{"formula": "dissociation of adsorbed cyclo[CH(CH3)CH2CH2CH2CH2] into cyclo[C(CH3)CH2CH2CH2CH2]* and H* on Ru(0001)", "xc": "harmonic transition-state theory on RPBE//rev-vdW-DF2", "remark": "the reactant is unbound in this method, so this means little", "lg(k_fwd/s⁻¹) at 200 °C": 0.5, "lg(k_fwd/s⁻¹) at 300 °C": 2.6, "lg(k_fwd/s⁻¹) at 400 °C": 4.0}